Computed values

Ga₂SeS (P6̄m2)
functional: PBE+D3(BJ)
volume: 23.1 Å³ per atom

ScBiO₃ (R3c), Sn substituting for Sc, 1 out of 6
functional: PBE
lattice constant a: 5.828 Å
lattice constant c: 14.68 Å
mean distance from the doped site to its 6 nearest neighbours: 2.246 Å
change in volume per atom: 1.906 %

WS2, sheet
functional: PBEsol
theoretical widest gap near the Fermi level: 1.812 eV
theoretical gap between filled and empty levels: 1.812 eV

Zn₅S₃Se₂(112̄0) slab (R3m), 3.9-Å-thick slab
functional: r²SCAN+D3(BJ)-ATM
remark: doubtful: it includes the strain energy of another functional's geometry
surface energy: 0.48 J/m²

Ge3Si5 (Pmm2), neutral Si vacancy (site 5 of 5), 32-atom cell
functional: PBEsol
mean outward shift of the defect site's first shell of neighbours: -0.246 Å
largest shift of a host atom: 0.292 Å

HfZrTi₂O₈ (Cm)
functional: MACE-MPA-0+D3(BJ) (machine-learned potential)
volume: 13.1 Å³ per atom

HfSnO₄(001) slab (P2₁/c), 5.4-Å-thick slab
functional: PBE
electron affinity: 4.52 eV

VMoN₂(112̄0) slab (P6̄m2), 6.9-Å-thick slab
functional: PBEsol
density of states within about 0.2 eV of the Fermi level: 0.562 states/eV per atom

stannite-type Cu₂CoSnS₄
functional: LDA
largest spin moment on one atom: 1.762 μB

HfTi₂SiO₈ (Pm)
functional: MACE-MPA-0 (machine-learned potential)
volume: 10.5 Å³ per atom

SnPb₂Si₃Ge₆ (P31m), neutral Pb on the Si site (next to 3 Ge and 1 Pb), 36 atoms per supercell, pure elements as reference
functional: r2SCAN
formation energy: 0.04 eV

W2MoReS8 (Pm), sheet, 1 layer
functional: PBEsol
remark: doubtful: it includes the strain energy of another functional's geometry
formation energy: -0.76 eV per atom

BN (P6̄m2), two-dimensional crystal, 1 layer thick
functional: GLLB-SC
remark: doubtful
mean electron effective mass: 1.31 electron masses

NaLiCoAlO₄ (Cm)
functional: PBE
formation energy: -1.99 eV per atom

CoPd(100) slab (C2/m), 13.1-Å-thick slab
functional: PBE
work function: 4.88 eV

ZrTi₃Si₄ (Pm), neutral Ti vacancy (site 3 of 3), periodic cell with 32 atoms
functional: PBE
density of states within about 0.4 eV of the Fermi level: 0.462 states/eV per atom

ScInN2 (P4/mmm)
functional: vdW-DF-cx
mean electron effective mass: 0.12 electron masses

TiNbC₂ (P4/mmm), neutral C vacancy (next to 4 Nb and 2 Ti), periodic cell with 32 atoms
functional: PBEsol
mean outward shift of the defect site's first shell of neighbours: 0.098 Å
largest shift of a host atom: 0.100 Å

In₃P₂Sb (I4̄m2), neutral Sb vacancy, 30 atoms per supercell, pure elements as reference
functional: PBE+D3(BJ)
remark: doubtful: it includes the strain energy of another functional's geometry
formation energy: 0.89 eV

fluorite-type CoSi₂ (Fm3̄m), neutral Si self-interstitial, 24-atom supercell, Co-rich conditions
functional: PBE
formation energy: 2.82 eV

YAl₂N₃ (Cmc2₁), Zn substituting for Al, 25% Zn doping
functional: PBEsol
lattice constant a: 10.27 Å
lattice constant b: 5.813 Å
lattice constant c: 5.076 Å
mean distance from the doped site to its 4 nearest neighbours: 2.022 Å
change in volume per atom: 2.188 %

α-GeTe (R3m), (11-20) surface, 4.2 Å film
functional: HSE06@PBE
ionization potential: 4.54 eV

cubic CsO₄Cl(001) slab, 4.0-Å-thick slab
functional: PBE
surface energy: 0.06 J/m²

wurtzite HgSe (P63mc), (11-20) surface, 8.7 Å film
functional: PBEsol
mean distance to the nearest neighbour: 2.591 Å
distance between the film's outermost nuclei: 6.918 Å
shortest distance between two atoms: 2.591 Å